Simulation summary

Mg3WAs3 (space group Cmcm, no. 63) by PET-MAD-S 1.6 (machine-learned potential) (remark: without LO-TO splitting) -> highest optical phonon frequency at Γ 323 1/cm